{"formula": "Ba2InAlO5", "sg": "Imma", "xc": "LDA", "remark": "doubtful: it includes the strain energy of another functional's geometry", "heat of formation [eV per atom]": -2.92}